Computed values

| Crystal | Space group | Case | Theory | Remark | net magnetic moment μ [μB/atom] | experimental value |
|---|---|---|---|---|---|---|
| GdIr₃Pt₂ | P6/mmm, hexagonal | - | GGA-PBEsol | - | 1.15 | - |
| TaVIr₂O₈ | Immm, orthorhombic | (001)-plane biaxial strain: +0.5% | r²SCAN | - | 0.04 | - |
| Fe₄Ga₃ | I4/mmm, tetragonal | cell parameters taken from Fe₄Al₃ | GGA-PBEsol | - | 1.15 | - |
| Mn₂FeGe₃ | Cmmm, orthorhombic | - | N12 | - | 0.87 | - |
| HfV₄Se₁₀ | P3̄m1, trigonal | - | PBEsol+SOC | - | 0.27 | - |
| V₆Mn₄CoPd | I4/mmm, tetragonal | - | LDA | - | 0.06 | - |
| LaCoAgSi2 | F222 | - | r²SCAN | - | 0.33 | - |
| Mo3Mn | Cmmm | - | vdW-DF-cx | - | 0.40 | - |
| Fe₂Ga₂S₅ | P3̄m1, trigonal | - | r²SCAN | not the ground state | 0.89 | - |
| CoNiCu₈ | P2/m, monoclinic | - | HSE | - | 0.30 | - |
| TaRu₂Cu | I4̄m2, tetragonal | cell parameters taken from TaRu₂Pt | GGA-PBEsol | - | 0.04 | - |
| EuTi2Ir2 | I4/mmm | - | LDA (VWN) | - | 1.42 | - |
| Mo2Ru3Ni | P-6m2 | +2.25% shear strain between [11-20] and [1-100] | GGA-PBEsol | - | 0.04 | - |
| GdCuO₂ | P6₃/mmc, hexagonal | external pressure of 3 GPa | DD-r²SCANH | - | 1.75 | - |
| hcp cobalt | P6₃/mmc, hexagonal | +2% strain applied along the [11̄00] axis | mBEEF | - | 1.72 | unstrained Co (P63/mmc): saturation moment per atom = 1.72 μB (from saturation magnetisation) |
| Mg₃Co₂Ga | P4/mmm, tetragonal | - | PBEsol+SOC | doubtful: the run may have ended in a false, metastable or unconverged electronic or spin state | 0.00 | - |